Computed values

Crystal  Symmetry  Case  Functional  Theoretical band gap [eV]
MgCd₂O₃  P3̄m1, No. 164  -  r²SCAN  1.19
Al₂BP₂As  P3m1, No. 156  +1% biaxial strain in the (0001) plane, other dimensions held  r²SCAN  1.41